Relaxed structures from a DFT study of these cases:
- a 2-atom Re cluster on monolayer WS2
- a single Re adatom on monolayer WS2
- a 3-atom Re cluster on monolayer WS2
- a 4-atom Re cluster on monolayer WS2
- a 5-atom Re cluster on monolayer WS2
- a 6-atom Re cluster on monolayer WS2

They can include metastable forms and reference structures, such as a clean host or a free molecule. Learned potentials proposed many of the starting structures, and made any amorphous part.

A slab (Re3S32W16, net moment 1 μB), relaxed in PBEsol:
51
Lattice="12.5852 0 0 6.2926 10.8991 0 0 0 21.4378" pbc="T T F"
S 12.601 3.597 1.935
S 10.989 6.39 1.935
S 1.587 0.9 1.978
S 4.724 0.911 1.995
S 7.856 0.917 1.959
S 11.019 0.905 1.954
S 3.156 3.617 1.973
S 6.295 3.62 1.959
S 9.435 3.631 1.955
S 4.734 6.364 1.968
S 7.866 6.365 1.954
S 14.176 6.368 1.966
S 6.288 9.08 1.972
S 9.438 9.099 1.978
S 12.576 9.099 1.973
S 15.744 9.092 1.968
W 6.316 0.008 3.548
W 9.424 0.024 3.519
W 12.582 0.002 3.534
W 1.573 2.722 3.545
W 4.738 2.741 3.548
W 7.867 2.726 3.538
W 11.019 2.723 3.514
W 3.172 5.427 3.506
W 6.306 5.425 3.519
W 12.546 5.427 3.485
W 9.441 5.456 3.514
W 7.866 8.171 3.534
W 11.009 8.176 3.545
W 14.152 8.208 3.506
W 17.291 8.166 3.542
W 3.151 0.002 3.558
S 1.563 0.905 5.113
S 4.735 0.917 5.115
S 7.877 0.916 5.116
S 11.009 0.919 5.091
S 6.305 3.64 5.116
S 9.452 3.64 5.085
S 12.577 3.637 5.087
S 7.873 6.349 5.091
S 11.012 6.349 5.088
S 14.037 6.288 5.054
S 4.759 6.356 5.146
S 6.296 9.085 5.095
S 9.431 9.076 5.113
S 15.75 9.118 5.146
S 3.128 3.623 5.186
S 12.568 9.072 5.186
Re 15.578 5.608 6.47
Re 14.219 7.962 6.47
Re 14.565 6.593 8.28

A slab (Re3S32W16, net moment 1 μB), relaxed in rev-vdW-DF2:
51
Lattice="12.6932 0 0 6.3466 10.9926 0 0 0 21.6218" pbc="T T F"
S 1.599 0.909 2.004
S 4.763 0.918 2.014
S 7.926 0.923 1.978
S 11.115 0.912 1.977
S 3.181 3.647 1.995
S 12.709 3.633 1.961
S 6.349 3.654 1.978
S 9.52 3.664 1.976
S 4.776 6.42 1.988
S 7.934 6.421 1.977
S 11.087 6.442 1.961
S 14.29 6.418 1.984
S 6.343 9.158 1.997
S 9.52 9.175 2.004
S 12.682 9.176 1.995
S 15.881 9.17 1.988
W 9.505 0.024 3.548
W 11.113 2.745 3.546
W 3.199 5.474 3.531
W 6.36 5.472 3.548
W 9.521 5.503 3.546
W 12.653 5.473 3.523
W 14.274 8.277 3.531
W 3.178 0.003 3.589
W 6.37 0.009 3.574
W 12.691 0.002 3.568
W 1.587 2.746 3.579
W 7.935 2.749 3.563
W 4.779 2.764 3.574
W 7.934 8.241 3.568
W 11.105 8.246 3.579
W 17.438 8.236 3.572
S 11.101 0.925 5.131
S 9.529 3.67 5.123
S 12.682 3.664 5.13
S 14.168 6.348 5.091
S 7.939 6.403 5.131
S 11.101 6.402 5.13
S 6.348 9.161 5.136
S 1.579 0.912 5.154
S 4.778 0.926 5.153
S 7.944 0.926 5.151
S 3.161 3.658 5.226
S 6.361 3.668 5.151
S 4.797 6.408 5.184
S 9.513 9.155 5.154
S 12.682 9.153 5.226
S 15.881 9.195 5.184
Re 15.711 5.66 6.535
Re 14.343 8.028 6.535
Re 14.68 6.643 8.348

A slab (Re4S32W16, net moment 2 μB), relaxed in r2SCAN+rVV10:
52
Lattice="12.6804 0 0 6.3402 10.9816 0 0 0 21.6" pbc="T T F"
S 1.578 0.929 1.992
S 4.755 0.915 2.027
S 7.932 0.93 1.992
S 11.096 0.931 2.001
S 3.173 3.65 2.01
S 6.337 3.65 2.01
S 9.51 3.669 2.015
S 12.681 3.669 2.015
S 4.755 6.393 1.99
S 7.921 6.378 1.983
S 11.095 6.421 2.045
S 14.269 6.378 1.983
S 6.33 9.156 1.974
S 9.49 9.151 1.973
S 12.7 9.152 1.973
S 15.861 9.156 1.974
W 4.755 8.233 3.543
W 7.897 8.208 3.526
W 14.294 8.208 3.526
W 11.096 8.302 3.544
W 0 0.001 3.553
W 9.511 0.001 3.553
W 7.926 2.748 3.574
W 14.265 2.748 3.574
W 4.755 2.751 3.58
W 11.095 2.755 3.577
W 3.174 5.485 3.563
W 6.336 5.485 3.563
W 9.484 5.495 3.574
W 12.707 5.496 3.574
W 9.487 10.971 3.553
W 12.704 10.972 3.552
S 1.576 0.909 5.125
S 7.934 0.909 5.125
S 11.095 0.909 5.122
S 3.171 3.662 5.14
S 6.34 3.662 5.14
S 9.508 3.666 5.142
S 12.683 3.666 5.142
S 4.755 6.41 5.12
S 7.906 6.409 5.131
S 14.285 6.41 5.132
S 6.338 9.143 5.108
S 15.853 9.143 5.108
S 9.444 9.157 5.092
S 12.747 9.158 5.091
S 4.755 0.879 5.213
S 11.096 6.44 5.177
Re 11.09 10.935 7.347
Re 11.105 7.36 7.374
Re 9.646 9.136 7.38
Re 12.548 9.147 7.38

A slab (Re4S32W16), relaxed in r2SCAN+rVV10:
52
Lattice="12.6804 0 0 6.3402 10.9816 0 0 0 21.6" pbc="T T F"
S 6.34 3.66 1.928
S 1.576 0.91 1.99
S 4.756 0.876 1.985
S 7.924 0.877 1.985
S 11.105 0.91 1.99
S 3.137 3.68 1.985
S 9.544 3.68 1.985
S 12.68 3.668 2.007
S 4.721 6.424 1.985
S 7.959 6.425 1.985
S 11.103 6.41 2.023
S 14.258 6.41 2.024
S 9.517 9.147 2.007
S 12.681 9.143 2.024
S 15.843 9.147 2.007
S 6.341 9.162 1.99
W 4.722 2.727 3.474
W 7.958 2.727 3.474
W 6.34 5.528 3.474
W 0 0 3.57
W 3.147 0.004 3.558
W 6.34 -0.001 3.584
W 9.533 0.005 3.557
W 1.577 2.723 3.558
W 11.103 2.723 3.558
W 3.17 5.491 3.584
W 9.511 5.491 3.584
W 12.68 5.487 3.586
W 11.092 8.238 3.586
W 14.269 8.238 3.587
W 4.771 8.254 3.557
W 7.91 8.254 3.558
S 6.34 3.66 4.929
S 1.581 0.913 5.135
S 11.098 0.913 5.135
S 12.68 3.641 5.132
S 11.097 6.407 5.148
S 14.263 6.407 5.149
S 12.68 9.149 5.149
S 6.34 9.155 5.135
S 9.493 9.161 5.132
S 15.869 9.162 5.131
S 4.74 0.907 5.179
S 7.941 0.908 5.179
S 3.156 3.651 5.179
S 9.524 3.652 5.179
S 4.757 6.423 5.179
S 7.925 6.422 5.179
Re 4.968 2.868 6.477
Re 7.713 2.868 6.476
Re 6.341 5.245 6.476
Re 6.339 3.66 8.268

A slab (Re4S32W16), relaxed in r2SCAN+rVV10:
52
Lattice="12.6804 0 0 6.3402 10.9816 0 0 0 21.6" pbc="T T F"
S 7.921 0.928 1.948
S 11.077 0.943 1.928
S 4.753 6.392 1.934
S 7.929 6.367 1.907
S 11.108 6.376 1.922
S 14.255 6.404 1.944
S 9.52 9.146 1.908
S 6.321 9.156 1.885
S 12.713 9.187 1.915
S 15.846 9.159 1.927
S 1.616 0.889 1.982
S 4.744 0.9 1.986
S 9.521 3.65 1.964
S 3.184 3.663 1.95
S 6.335 3.652 1.959
S 12.684 3.664 1.977
W 7.931 8.219 3.433
W 11.101 8.232 3.442
W 9.509 0.005 3.5
W 4.737 2.745 3.527
W 7.928 2.744 3.521
W 11.104 2.732 3.537
W 1.608 2.767 3.497
W 6.345 5.497 3.502
W 9.515 5.497 3.495
W 12.69 5.507 3.524
W 15.835 5.504 3.504
W 4.755 8.235 3.475
W 14.268 8.242 3.497
W 12.697 10.972 3.52
W 18.968 10.958 3.482
W 9.541 10.885 3.558
S 1.486 0.842 5.024
S 6.364 9.127 5.024
S 4.787 0.916 5.112
S 7.941 0.913 5.078
S 11.082 0.898 5.079
S 3.192 3.687 5.129
S 6.35 3.678 5.071
S 9.509 3.673 5.075
S 12.687 3.66 5.142
S 4.758 6.422 5.054
S 14.268 6.425 5.08
S 7.965 6.465 5.062
S 11.05 6.478 5.079
S 12.654 9.141 5.051
S 15.859 9.149 5.055
Re 9.51 8.799 5.507
Re 3.064 0.055 6.458
Re 1.681 2.452 6.539
S 9.461 9.207 7.83
Re 1.836 1.1 8.287

A slab (Re4S32W16, net moment 2 μB), relaxed in PBEsol:
52
Lattice="12.5852 0 0 6.2926 10.8991 0 0 0 21.4378" pbc="T T F"
S 6.282 9.088 1.942
S 9.42 9.087 1.947
S 12.604 9.087 1.947
S 15.742 9.088 1.942
S 1.567 0.923 1.963
S 4.719 0.908 1.995
S 7.872 0.923 1.962
S 11.012 0.922 1.971
S 3.148 3.622 1.978
S 6.291 3.622 1.978
S 9.439 3.642 1.983
S 12.585 3.642 1.983
S 4.719 6.346 1.957
S 7.865 6.328 1.951
S 14.159 6.328 1.951
S 11.012 6.373 2.01
W 0.001 0 3.528
W 9.438 0 3.528
W 7.868 2.728 3.547
W 11.012 2.733 3.549
W 14.156 2.728 3.547
W 3.15 5.444 3.533
W 6.289 5.444 3.533
W 9.422 5.454 3.548
W 12.602 5.454 3.549
W 7.837 8.145 3.495
W 14.187 8.145 3.495
W 4.719 8.171 3.515
W 11.012 8.229 3.521
W 9.416 10.893 3.531
W 12.608 10.893 3.531
W 4.72 2.73 3.551
S 1.563 0.904 5.106
S 7.876 0.904 5.106
S 11.012 0.901 5.099
S 3.146 3.637 5.116
S 6.293 3.637 5.116
S 9.439 3.638 5.119
S 12.585 3.639 5.12
S 4.72 6.362 5.096
S 7.849 6.361 5.107
S 14.175 6.362 5.107
S 6.293 9.073 5.085
S 9.373 9.08 5.063
S 12.652 9.081 5.063
S 15.731 9.073 5.085
S 4.719 0.876 5.183
S 11.012 6.398 5.173
Re 11.015 7.28 7.33
Re 9.568 9.059 7.342
Re 12.457 9.063 7.342
Re 11.01 10.846 7.303

A slab (Re4S32W16, net moment 2 μB), relaxed in rev-vdW-DF2:
52
Lattice="12.6932 0 0 6.3466 10.9926 0 0 0 21.6218" pbc="T T F"
S 1.581 0.931 1.985
S 4.76 0.914 2.019
S 7.939 0.93 1.985
S 11.107 0.931 1.993
S 3.175 3.653 1.998
S 6.345 3.653 1.998
S 9.521 3.673 2.005
S 12.693 3.673 2.005
S 4.76 6.401 1.978
S 7.932 6.384 1.973
S 11.107 6.429 2.034
S 14.281 6.384 1.973
S 6.337 9.166 1.963
S 9.501 9.164 1.97
S 12.713 9.164 1.97
S 15.877 9.166 1.963
W 4.76 8.241 3.545
W 7.903 8.215 3.526
W 14.31 8.215 3.526
W 0 0 3.558
W 9.52 0 3.558
W 4.76 2.755 3.579
W 7.935 2.752 3.577
W 11.107 2.758 3.58
W 14.278 2.752 3.578
W 3.178 5.49 3.563
W 6.342 5.49 3.563
W 9.502 5.5 3.578
W 12.712 5.5 3.578
W 11.107 8.301 3.553
W 9.496 10.986 3.563
W 12.717 10.986 3.563
S 1.575 0.913 5.145
S 7.945 0.914 5.145
S 11.107 0.909 5.138
S 4.76 6.416 5.134
S 7.914 6.413 5.145
S 14.299 6.414 5.145
S 6.344 9.151 5.124
S 9.451 9.158 5.103
S 12.762 9.159 5.103
S 15.869 9.151 5.124
S 4.76 0.884 5.224
S 3.174 3.667 5.155
S 6.346 3.667 5.155
S 9.519 3.671 5.16
S 12.694 3.671 5.16
S 11.107 6.453 5.211
Re 11.109 7.351 7.399
Re 9.654 9.139 7.411
Re 12.56 9.142 7.411
Re 11.105 10.933 7.375

A slab (Re4S32W16), relaxed in PBEsol:
52
Lattice="12.5852 0 0 6.2926 10.8991 0 0 0 21.4378" pbc="T T F"
S 6.292 3.633 1.923
S 1.567 0.905 1.958
S 4.725 0.859 1.952
S 7.86 0.86 1.952
S 11.018 0.905 1.958
S 12.585 3.645 1.972
S 3.107 3.662 1.952
S 9.478 3.662 1.952
S 4.674 6.377 1.952
S 7.911 6.377 1.952
S 11.017 6.361 1.994
S 14.154 6.361 1.994
S 6.293 9.089 1.958
S 9.449 9.077 1.972
S 12.585 9.077 1.994
S 15.721 9.077 1.972
W 4.665 2.693 3.447
W 7.92 2.693 3.447
W 6.293 5.512 3.447
W 0 0 3.537
W 11.021 2.714 3.531
W 14.149 2.714 3.531
W 7.861 8.188 3.531
W 17.309 8.188 3.531
W 9.425 10.896 3.531
W 15.745 10.896 3.531
W 6.293 0.003 3.565
W 3.149 5.448 3.565
W 9.436 5.448 3.565
W 12.585 5.444 3.559
W 11.007 8.177 3.559
W 14.163 8.177 3.559
S 6.292 3.633 4.902
S 1.569 0.906 5.106
S 11.015 0.906 5.106
S 12.585 3.617 5.113
S 11.018 6.361 5.127
S 14.153 6.361 5.127
S 6.293 9.087 5.106
S 9.425 9.09 5.113
S 12.585 9.076 5.127
S 15.745 9.091 5.113
S 4.697 0.891 5.154
S 7.888 0.891 5.154
S 3.12 3.622 5.155
S 9.465 3.622 5.155
S 4.716 6.386 5.155
S 7.869 6.386 5.154
Re 4.896 2.827 6.426
Re 7.689 2.827 6.426
Re 6.293 5.245 6.426
Re 6.293 3.633 8.159

A slab (Re4S32W16), relaxed in rev-vdW-DF2:
52
Lattice="12.6932 0 0 6.3466 10.9926 0 0 0 21.6218" pbc="T T F"
S 6.346 3.664 1.943
S 1.582 0.913 1.979
S 4.765 0.869 1.974
S 7.929 0.869 1.974
S 11.111 0.913 1.978
S 3.135 3.692 1.974
S 9.558 3.691 1.974
S 12.693 3.676 1.994
S 4.717 6.432 1.974
S 7.976 6.432 1.973
S 11.112 6.415 2.016
S 14.275 6.415 2.017
S 6.346 9.166 1.978
S 9.53 9.155 1.994
S 12.693 9.155 2.017
S 15.856 9.155 1.994
W 4.705 2.717 3.478
W 7.988 2.717 3.477
W 6.347 5.559 3.477
W 0 0 3.564
W 6.347 0.004 3.594
W 11.117 2.738 3.561
W 14.27 2.738 3.562
W 3.177 5.495 3.594
W 9.517 5.494 3.593
W 12.693 5.49 3.59
W 11.101 8.247 3.59
W 14.285 8.247 3.591
W 7.93 8.259 3.561
W 17.457 8.258 3.561
W 9.506 10.989 3.561
W 15.88 10.989 3.562
S 6.346 3.664 4.942
S 1.581 0.913 5.144
S 11.112 0.913 5.144
S 6.347 9.167 5.143
S 4.738 0.898 5.195
S 7.955 0.899 5.195
S 12.693 3.649 5.153
S 3.147 3.655 5.195
S 9.546 3.655 5.195
S 4.756 6.44 5.195
S 7.938 6.44 5.194
S 11.111 6.414 5.166
S 14.276 6.414 5.166
S 9.506 9.168 5.152
S 12.693 9.155 5.167
S 15.88 9.168 5.153
Re 4.943 2.854 6.488
Re 7.75 2.854 6.487
Re 6.347 5.285 6.487
Re 6.346 3.664 8.225

A slab (Re5S32W16, net moment 1 μB), relaxed in r2SCAN+rVV10:
53
Lattice="12.6804 0 0 6.3402 10.9816 0 0 0 21.6" pbc="T T F"
S 1.607 0.923 1.979
S 4.764 0.915 2.019
S 7.917 0.915 2.019
S 11.074 0.923 1.979
S 3.178 3.649 1.993
S 9.502 3.649 1.993
S 6.34 3.665 2.015
S 12.68 3.659 1.983
S 4.748 6.393 1.989
S 7.932 6.393 1.989
S 11.103 6.412 1.989
S 14.258 6.412 1.989
S 6.34 9.159 1.98
S 9.525 9.161 2.012
S 12.68 9.152 2.016
S 15.836 9.16 2.011
W 12.681 0.041 3.522
W 9.529 5.478 3.545
W 15.832 5.477 3.545
W 4.745 8.22 3.532
W 7.936 8.22 3.533
W 3.167 0.011 3.574
W 9.514 0.011 3.574
W 1.585 2.746 3.551
W 4.752 2.747 3.576
W 7.928 2.747 3.576
W 11.096 2.746 3.552
W 6.34 5.51 3.562
W 12.68 5.484 3.551
W 11.101 8.226 3.568
W 14.26 8.226 3.568
W 12.681 10.976 3.588
S 6.34 9.174 5.038
S 1.569 0.923 5.121
S 4.752 0.919 5.146
S 7.928 0.919 5.146
S 11.111 0.923 5.121
S 3.159 3.662 5.127
S 6.34 3.679 5.133
S 9.521 3.662 5.127
S 12.681 3.66 5.117
S 11.104 6.388 5.124
S 14.257 6.388 5.124
S 12.681 9.139 5.145
S 4.721 6.395 5.156
S 7.959 6.395 5.155
S 9.497 9.15 5.171
S 15.864 9.15 5.17
Re 6.34 8.855 7.302
Re 4.879 6.917 7.381
Re 7.8 6.919 7.383
Re 8.734 8.938 7.429
Re 16.628 8.939 7.43

A slab (Re5S32W16, net moment 1 μB), relaxed in r2SCAN+rVV10:
53
Lattice="12.6804 0 0 6.3402 10.9816 0 0 0 21.6" pbc="T T F"
S 7.923 6.425 1.944
S 1.578 0.936 1.988
S 4.762 0.908 1.98
S 7.93 0.872 1.982
S 11.081 0.923 2.002
S 6.333 3.639 1.964
S 9.518 3.643 1.985
S 3.15 3.69 2.012
S 12.683 3.676 2.019
S 4.749 6.402 2.049
S 11.134 6.41 2.016
S 12.698 9.133 2.023
S 15.848 9.132 2.034
S 6.288 9.18 1.963
S 9.544 9.173 1.954
S 14.281 6.398 2.055
W 3.17 0.006 3.538
W 4.732 2.738 3.532
W 7.92 2.709 3.526
W 6.372 5.46 3.532
W 9.509 5.497 3.502
W 7.912 8.304 3.47
W 12.673 0.012 3.55
W 11.101 2.746 3.569
W 14.262 2.748 3.574
W 3.177 5.484 3.62
W 12.688 5.482 3.605
W 4.769 8.244 3.588
W 11.086 8.243 3.568
W 14.269 8.226 3.61
W 12.682 10.976 3.562
W 15.85 10.975 3.576
S 7.938 6.493 4.996
S 1.586 0.909 5.117
S 4.747 0.918 5.111
S 7.921 0.914 5.126
S 11.097 0.919 5.133
S 3.175 3.634 5.148
S 6.34 3.612 5.09
S 9.46 3.666 5.129
S 6.369 9.171 5.112
S 9.481 9.161 5.095
S 12.662 9.156 5.144
S 12.675 3.644 5.155
S 4.833 6.385 5.224
S 11.05 6.39 5.182
S 14.268 6.401 5.184
S 15.863 9.153 5.158
Re 8.106 6.542 7.225
Re 8.809 4.244 7.257
Re 6.476 3.773 7.378
Re 5.838 5.945 7.392
Re 10.414 5.99 7.391

A slab (Re5S32W16, net moment 1 μB), relaxed in r2SCAN+rVV10:
53
Lattice="12.6804 0 0 6.3402 10.9816 0 0 0 21.6" pbc="T T F"
S 9.51 3.669 1.917
S 1.591 0.911 1.997
S 4.75 0.91 1.998
S 7.926 0.86 1.974
S 11.094 0.861 1.975
S 3.17 3.668 2.005
S 6.309 3.678 1.984
S 12.711 3.678 1.984
S 4.748 6.408 2.026
S 7.898 6.437 1.988
S 11.123 6.437 1.988
S 14.273 6.408 2.026
S 6.338 9.15 2.014
S 12.682 9.149 2.014
S 15.851 9.13 2.025
S 9.511 9.173 1.996
W 7.904 2.706 3.465
W 11.116 2.707 3.466
W 9.51 5.539 3.485
W 0.014 0.007 3.565
W 3.17 0.006 3.576
W 6.326 0.006 3.565
W 1.591 2.733 3.558
W 4.749 2.734 3.559
W 3.171 5.48 3.585
W 6.35 5.49 3.579
W 12.672 5.49 3.58
W 4.762 8.234 3.589
W 14.259 8.234 3.589
W 7.949 8.261 3.565
W 11.07 8.261 3.566
W 15.85 10.972 3.578
S 9.51 3.671 4.888
S 1.585 0.923 5.138
S 4.755 0.923 5.138
S 3.17 3.643 5.14
S 4.76 6.399 5.145
S 14.262 6.399 5.144
S 15.851 9.143 5.147
S 6.358 9.163 5.137
S 9.51 9.166 5.15
S 12.662 9.162 5.138
S 7.925 0.911 5.173
S 11.096 0.911 5.173
S 6.363 3.642 5.165
S 12.658 3.642 5.166
S 7.928 6.426 5.186
S 11.092 6.425 5.186
Re 8.149 2.939 6.535
Re 10.872 2.937 6.536
Re 9.512 5.211 6.529
Re 8.391 4.069 8.546
Re 10.633 4.071 8.544

A slab (Re5S32W16, net moment 1 μB), relaxed in PBEsol:
53
Lattice="12.5852 0 0 6.2926 10.8991 0 0 0 21.4378" pbc="T T F"
S 1.596 0.915 1.95
S 10.989 0.915 1.95
S 4.727 0.909 1.987
S 7.858 0.909 1.987
S 3.155 3.622 1.963
S 6.293 3.64 1.988
S 9.43 3.622 1.963
S 12.585 3.63 1.951
S 4.717 6.344 1.955
S 7.868 6.344 1.955
S 11.018 6.364 1.957
S 14.152 6.364 1.957
S 6.293 9.093 1.95
S 9.451 9.092 1.979
S 12.585 9.083 1.982
S 15.719 9.092 1.979
W 3.144 0.009 3.548
W 9.441 0.009 3.548
W 12.585 0.042 3.495
W 1.572 2.725 3.525
W 11.013 2.725 3.525
W 9.455 5.439 3.518
W 12.585 5.441 3.523
W 15.716 5.439 3.518
W 6.293 5.474 3.541
W 4.71 8.155 3.506
W 7.875 8.155 3.505
W 11.017 8.166 3.54
W 14.153 8.166 3.54
W 4.716 2.727 3.55
W 7.869 2.727 3.55
W 12.585 10.893 3.559
S 6.293 9.107 5.015
S 1.557 0.914 5.101
S 4.718 0.911 5.123
S 7.868 0.911 5.123
S 11.028 0.914 5.101
S 3.134 3.636 5.104
S 9.451 3.636 5.104
S 12.585 3.632 5.095
S 6.293 3.651 5.111
S 4.684 6.348 5.134
S 7.901 6.348 5.134
S 11.021 6.341 5.099
S 14.15 6.341 5.099
S 12.585 9.07 5.12
S 9.428 9.077 5.151
S 15.743 9.077 5.151
Re 6.293 8.788 7.278
Re 4.823 6.862 7.363
Re 7.762 6.863 7.364
Re 8.682 8.885 7.384
Re 16.489 8.886 7.384

A slab (Re5S32W16, net moment 1 μB), relaxed in rev-vdW-DF2:
53
Lattice="12.6932 0 0 6.3466 10.9926 0 0 0 21.6218" pbc="T T F"
S 1.608 0.923 1.97
S 4.767 0.916 2.009
S 7.926 0.916 2.009
S 11.085 0.923 1.97
S 3.182 3.654 1.984
S 6.347 3.67 2.01
S 9.511 3.654 1.984
S 12.693 3.662 1.972
S 4.757 6.4 1.978
S 7.937 6.4 1.978
S 11.113 6.418 1.978
S 14.274 6.418 1.978
S 6.347 9.169 1.974
S 9.531 9.17 2.002
S 12.693 9.162 2.004
S 15.855 9.17 2.002
W 12.693 0.043 3.525
W 9.537 5.485 3.549
W 15.849 5.484 3.549
W 4.75 8.224 3.539
W 7.943 8.224 3.538
W 3.171 0.01 3.578
W 9.523 0.01 3.578
W 4.756 2.75 3.581
W 7.937 2.75 3.581
W 11.108 2.75 3.554
W 14.279 2.75 3.554
W 6.347 5.519 3.57
W 12.693 5.488 3.552
W 11.112 8.236 3.569
W 14.274 8.236 3.569
W 12.693 10.986 3.59
S 1.571 0.925 5.139
S 11.122 0.925 5.139
S 3.161 3.666 5.143
S 9.532 3.666 5.143
S 12.693 3.664 5.134
S 11.117 6.396 5.137
S 14.27 6.396 5.137
S 6.347 9.185 5.054
S 4.758 0.919 5.163
S 7.935 0.919 5.163
S 6.347 3.681 5.151
S 4.725 6.4 5.173
S 7.968 6.4 5.173
S 12.693 9.148 5.16
S 9.509 9.156 5.19
S 15.877 9.157 5.189
Re 6.346 8.856 7.337
Re 4.863 6.921 7.428
Re 7.83 6.922 7.428
Re 8.749 8.956 7.46
Re 16.638 8.957 7.46

A slab (Re5S32W16, net moment 1 μB), relaxed in PBEsol:
53
Lattice="12.5852 0 0 6.2926 10.8991 0 0 0 21.4378" pbc="T T F"
S 7.868 0.851 1.943
S 11.01 0.851 1.943
S 9.439 3.643 1.899
S 1.58 0.902 1.965
S 4.713 0.902 1.965
S 3.146 3.64 1.969
S 6.26 3.653 1.951
S 12.618 3.653 1.951
S 4.713 6.361 1.993
S 7.837 6.39 1.957
S 11.041 6.39 1.957
S 14.165 6.361 1.993
S 6.29 9.081 1.982
S 9.439 9.105 1.964
S 12.587 9.081 1.982
S 15.731 9.061 1.993
W 7.837 2.682 3.441
W 11.041 2.682 3.441
W 0.014 0.007 3.538
W 3.146 0.006 3.55
W 6.279 0.007 3.538
W 1.58 2.713 3.53
W 4.713 2.713 3.53
W 9.439 5.506 3.465
W 7.891 8.199 3.539
W 10.987 8.198 3.539
W 3.146 5.439 3.555
W 6.302 5.449 3.552
W 12.575 5.449 3.552
W 4.727 8.172 3.561
W 14.151 8.172 3.561
W 15.731 10.889 3.552
S 9.439 3.638 4.856
S 1.572 0.918 5.116
S 4.721 0.918 5.116
S 3.146 3.614 5.114
S 6.306 3.617 5.144
S 12.572 3.617 5.144
S 4.722 6.351 5.12
S 14.156 6.351 5.12
S 6.311 9.094 5.114
S 9.439 9.096 5.129
S 12.566 9.094 5.114
S 15.732 9.072 5.124
S 7.865 0.899 5.154
S 11.012 0.899 5.154
S 7.864 6.381 5.169
S 11.014 6.381 5.169
Re 8.079 2.908 6.499
Re 10.798 2.908 6.499
Re 9.439 5.178 6.494
Re 8.319 4.04 8.516
Re 10.559 4.04 8.516

A slab (Re5S32W16, net moment 1 μB), relaxed in rev-vdW-DF2:
53
Lattice="12.6932 0 0 6.3466 10.9926 0 0 0 21.6218" pbc="T T F"
S 9.52 3.674 1.918
S 1.593 0.911 1.987
S 4.754 0.911 1.987
S 7.934 0.86 1.964
S 11.105 0.861 1.964
S 3.173 3.671 1.993
S 6.315 3.683 1.973
S 12.725 3.683 1.974
S 4.753 6.415 2.016
S 7.906 6.445 1.979
S 11.135 6.444 1.979
S 14.287 6.415 2.016
S 15.867 9.139 2.016
S 6.344 9.159 2.005
S 9.52 9.183 1.985
S 12.695 9.158 2.004
W 7.906 2.705 3.471
W 11.134 2.705 3.472
W 9.52 5.552 3.493
W 0.014 0.006 3.569
W 3.173 0.005 3.579
W 6.333 0.006 3.568
W 1.594 2.737 3.561
W 4.753 2.737 3.561
W 3.174 5.485 3.587
W 6.357 5.496 3.582
W 12.683 5.496 3.583
W 4.768 8.242 3.592
W 14.273 8.242 3.592
W 7.959 8.27 3.568
W 11.081 8.27 3.569
W 15.867 10.983 3.581
S 9.52 3.671 4.897
S 1.587 0.925 5.154
S 4.76 0.925 5.154
S 7.934 0.907 5.191
S 11.106 0.908 5.191
S 3.173 3.646 5.156
S 6.364 3.648 5.183
S 12.675 3.647 5.184
S 4.764 6.405 5.16
S 7.932 6.434 5.207
S 11.108 6.434 5.207
S 14.277 6.405 5.16
S 6.366 9.172 5.154
S 9.52 9.176 5.167
S 12.674 9.172 5.154
S 15.867 9.152 5.164
Re 8.157 2.939 6.576
Re 10.881 2.939 6.577
Re 9.519 5.22 6.559
Re 8.385 4.084 8.591
Re 10.647 4.08 8.594

A slab (Re6S32W16, net moment 2 μB), relaxed in r2SCAN+rVV10:
54
Lattice="12.6804 0 0 6.3402 10.9816 0 0 0 21.6" pbc="T T F"
S 3.187 3.643 1.945
S 1.585 0.906 2.011
S 4.766 0.865 1.975
S 7.928 0.907 1.997
S 11.091 0.898 1.995
S 6.365 3.674 1.997
S 9.5 3.675 1.99
S 12.643 3.684 1.97
S 4.782 6.434 1.989
S 7.934 6.417 2.019
S 11.083 6.415 2.017
S 14.253 6.409 2.006
S 9.514 9.143 2.023
S 12.681 9.132 2.019
S 6.355 9.165 2.004
S 15.837 9.156 1.998
W 4.787 2.701 3.502
W 11.068 2.74 3.536
W 14.229 2.776 3.496
W 3.191 5.495 3.506
W 12.678 0.001 3.575
W 7.938 2.742 3.553
W 6.341 5.509 3.574
W 9.509 5.486 3.58
W 12.666 5.491 3.572
W 7.924 8.243 3.588
W 11.096 8.232 3.591
W 14.274 8.232 3.576
W 17.439 8.271 3.553
W 9.519 10.974 3.57
W 12.689 10.969 3.566
W 15.844 10.979 3.566
S 3.195 3.624 4.964
S 4.768 0.907 5.116
S 7.926 0.918 5.13
S 11.082 0.922 5.125
S 9.508 3.648 5.133
S 12.629 3.658 5.126
S 7.923 6.407 5.149
S 4.768 6.451 5.123
S 12.695 9.146 5.145
S 6.334 9.162 5.145
S 15.851 9.157 5.14
S 1.584 0.956 5.178
S 6.305 3.655 5.165
S 11.098 6.397 5.153
S 14.286 6.363 5.189
S 9.509 9.159 5.153
Re 1.612 1.834 7.349
Re 3.212 3.573 7.277
Re 13.078 3.755 7.347
Re 5.508 4.123 7.326
Re 14.714 5.594 7.325
Re 4.438 6.127 7.336
